Q: What does LAK ΔSCF on r2SCAN geometries give for an O atom (neighbours Ga at 1.86 Å (which has 4 O), Zn at 1.99 Å (4 O), In at 2.13 Å (5 O); 1.7 Å from the defect) at an O vacancy (charge +2; the missing O was bonded to 1 In, 1 Ga and 1 Zn; nearest metals Zn at 2.0 Å, In at 2.3 Å, Ga at 2.9 Å, Zn at 3.2 Å and Ga at 3.3 Å) in low-density a-InGaZnO4 (ρ = 4.75 g/cm³) (remark: not checked against measurements; a learned potential made the glass; without the cell's charged background, about 0.2 eV higher per unit of positive charge)?
A: The core-electron binding energy shift ΔCEBE of O 1s from the O mean in the defect-free film is 0.50 eV.